When an As DB with one Al, one Ga and one In back bond near the Al₂O₃/As-terminated In₀.₅Ga₀.₅As(001) interface (1.1 Å into the In0.5Ga0.5As from interface 1, the upper As-terminated (001) face of In0.5Ga0.5As against Al2O3, total charge 0, reaction: As-H + H′2 → As-H′ + HH′) is calculated with r²SCAN + harmonic transition-state theory (remark: one path at one site in one model; an end point may not be fully relaxed; more than one step, with one saddle converged; the path dips below its end; only H's modes are counted; no tunnelling; not checked against measurements), the k_r,H/k_r,D at 125 °C is 4.2 and the k_r,H/k_r,D at 400 °C is 2.7.
When the aqueous conversion of [Ru(HO2)2(H2O)4]²⁺ (octahedral, triplet, ligand bound by 2 O, protonated at O ×2) to [Ru(HO2)2(H2O)4]²⁺ (octahedral, singlet, ligand bound by 2 O, protonated at O ×2) (ligand, in any protonation state: peroxide) is calculated with LC-ωPBE-D3(BJ)/SMD//B3LYP-D4 with no outer waters (remark: not checked against measurements; a ligand is largely a radical, so the oxidation state is only formal), the standard free energy change ΔG° at 25 °C is -5.8 kJ/mol.
We ran r2SCAN on vacancy-assisted diffusion of substitutional iron on gallium sites in GaAs (path: the lowest for long-range travel, charge -3) (remark: this method missed its lab check) and found that its lowest principal value of the migration dipole tensor, P_saddle − ⟨P_ground⟩ with the ground state averaged over its orientations (positive when it dilates the lattice) is -2.8 eV, its intermediate principal value of the saddle-point elastic dipole tensor relative to the orientation-averaged ground state (positive = expansive) is -2.4 eV and its ΔP_max, largest principal elastic dipole of the transition state after subtracting the orientation-averaged ground-state dipole (positive for dilatation of the crystal) is 4.7 eV.
When BH₃* dissociation into BH₂* + H* on the Ir(111) surface at an acac coverage of 3.1 nm⁻² (1.61 nm² cell, acac: acetylacetonate) is calculated with RPBE//rev-vdW-DF2 (remark: an adsorbed state may be short-lived; the layer has a lower arrangement that the search missed; the search may have missed a lower arrangement of the layer; no saddle was found on the path; further bonds break past the saddle; the top lies below the separated reactants or products), the ΔE_max of the proposed path vs. adsorbed reactant is 0.16 eV.
When an O atom (bonded to 4 In; 3.87 Å from the defect) at interstitial H (charge +1; as a hydroxyl; nearest metals In at 2.7 Å, Zn at 2.7 Å, In at 2.8 Å, In at 2.9 Å and In at 3.2 Å) in amorphous In-Zn-O with In:Zn = 5:1 is calculated with HSE06 on r²SCAN geometries (remark: such values missed their lab check; a learned potential made the glass; includes a lasting rearrangement of the glass), the ¹⁷O quadrupole coupling constant (C_Q) is 2.03 MHz.
When a Ga atom (bonded to 4 O; to 5 O without the defect; 3.80 Å from the defect) at interstitial H (charge -1; as a hydroxyl; nearest metals In at 2.4 Å, In at 2.5 Å, In at 2.5 Å, In at 2.6 Å and Ga at 3.0 Å) in amorphous In-Ga-O with In:Ga = 2:1 is calculated with HSE06 on r²SCAN geometries (remark: such values missed their lab check; a learned potential made the glass; metals trap two of the electrons, and in HSE06 such forms are almost never as stable as charge +1; includes a lasting rearrangement of the glass; the sign means little, as η is near 1), the ⁷¹Ga QCC (C_Q) is 18.1 MHz.
When a C atom (bonded to H and 2 C, and to 2 Ta of the surface) of intact adsorbed acetylacetone (enol) on adsorbate-free Ta(110) (adsorbed at an areal density of 0.81/nm²) is calculated with RPBE ΔSCF on r²SCAN+rVV10 geometries (remark: its lab check passed, but had no case like this), the C 1s core-level binding energy (CLBE, Fermi-level reference, aligned to one measured peak) is 284.29 eV.
When an O atom (bonded to 1 In and 3 Zn; to 1 In and 2 Zn without the defect; 2.96 Å from the defect) at interstitial H (charge -1; as a hydroxyl; nearest metals Zn at 2.3 Å, Zn at 2.3 Å, Zn at 2.5 Å, Zn at 2.6 Å and Zn at 2.8 Å) in a-In–Ga–Zn–O with cation ratio In:Ga:Zn = 2:1:3 is calculated with r2SCAN (remark: such values missed their lab check; a learned potential made the glass; metals trap two of the electrons, and in HSE06 such forms are almost never as stable as charge +1; includes a lasting rearrangement of the glass), the ¹⁷O quadrupole coupling constant (C_Q) is 2.41 MHz and the η_Q is 0.83.
When Al(CH₃CH(CH₂)CH₃)2F* → Al(CH₃CH(CH₂)CH₃)2* + F* on the Al-terminated Ni₂Al₃(101̄1) surface is calculated with r²SCAN+rVV10//rev-vdW-DF2 (remark: the same calculation in rev-vdW-DF2 missed its lab check), the energy barrier for the surface reaction from the adsorbed initial state is 0.68 eV and the transition-state energy referenced to the vapor-phase reactant is -1.61 eV.
We ran HSE06 on B on Sb's site in GaAlSb2 (P-4m2) (an ordered alloy, with the pure elements as reservoirs) (remark: not checked against measurements) and found that its defect formation energy E^f for a mid-gap Fermi level is 2.20 eV, its favored charge state for the Fermi level at the gap center is -2 e and its defect formation energy ΔH_D,q (q = -2, E_F = E_V) is 3.29 eV.
When the gas-phase protonolysis CpIn + HBr → InBr + CpH is calculated with ωB97M-V//ωB97X-D3(BJ), the κ_Eckart (highest TS, 100 °C) is 1.8, the κ_Eckart (highest TS, 200 °C) is 1.5, the κ_Eckart (highest TS, 300 °C) is 1.3 and the κ_Eckart (highest TS, 400 °C) is 1.2.
We ran rev-vdW-DF2//r²SCAN+rVV10 on the reaction Fe* + 3 CH3OH(g) → Fe vacancy holding 3 H + Fe(OCH3)3(g) at a top Fe atom (originally bonded to 5 O) on bare (011̄2) surface of α-Fe₂O₃ (1.35 nm² slab cell) (remark: r2SCAN+rVV10 missed its lab check on which materials etch) and found that its overall reaction energy, normalised to the number of atoms removed is 0.57 eV.
When GaSb (F-43m) at a substitutional O doping level of 5.5×10²⁰ cm⁻³ (Sb-site dopant fraction x = 3.12%) (supercell with periodic neutral dopants, lattice constants from r2SCAN+rVV10 for the undoped host, 3m site, no spin-orbit) is calculated with LAK on r²SCAN geometries (remark: not checked against measurements; another form is close in energy, and other methods may prefer it; its carriers are neither clearly free nor bound; the conduction band edge is ill-defined), the ΔE_C on doping, lowest sublevel of the split edge is -0.982 eV, the CB-edge spectral weight in the lowest split level is 28 %, the doping-induced shift of the second-lowest level of the split conduction band edge is 0.052 eV, the unfolding weight of the second CBM sublevel in order of increasing energy is 39 %, the doping-induced shift of the third-lowest sublevel of the split conduction band edge is 0.099 eV and the spectral weight of the third-lowest level into which the conduction band edge splits is 14 %.
We ran DD-PBE0 on HSE06 geometries on substitutional osmium in diamond (C) (charge +1, spin 1/2, about D2d symmetry, nucleus: C with 3 C at 1.51 to 1.52 Å and 1 Os at 1.83 Å, 1.83 Å from the atom with the most spin, mean of 4 alike) and found that its A_iso(¹³C) is -13.7 MHz, its axial component b of the carbon-13 hyperfine tensor (A∥ = a + 2b) is 1.31 MHz and its N↑ − N↓ in the atom's Voronoi cell is 0.014 electrons.
We ran ωB97M-V//r²SCAN+rVV10 on the ligand transfer F* + SiCl3(CH3) → Cl* + SiFCl2(CH3), which hands Cl to a top Mg atom (originally bonded to 5 F) on (110)-oriented MgF₂ surface (1.58 nm² slab cell) (remark: not checked against measurements) and found that its pre-reaction adsorption energy, negative for a bound state is -0.93 eV and its reaction energy to the adsorbed products, referenced to the separated reactants, excluding desorption is -0.70 eV.
When a free-standing 1.17 nm thick (10-10) film of Ru (P63/mmc) (10 atomic layers, both faces Ru-terminated and cut 0.78 Å above the next layer, with 8.7 Cl atoms/nm² adsorbed in an ordered layer on the top face, 300 K, current along [0001]) is calculated with PBEsol on rescaled r²SCAN geometries (remark: not checked against measurements; functionals differ widely on its moments; the adsorbed atoms are so close that they probably repel and overlap), the Sharvin conductance per unit width is 14.0 G₀/nm, the conductance per unit cross-section in the ballistic limit is 0.930 ×10¹⁵ S/m², the specific ballistic conductance (G/A) divided by its bulk value is 0.549, the electrical conductivity normalized to the bulk value for the same constant relaxation time is 0.283, the G↑/(G↑ + G↓) in the ballistic limit (↑ = majority spin) is 52 % and the ballistic conductance ratio G/G_clean (same crystallographic direction) is 0.814.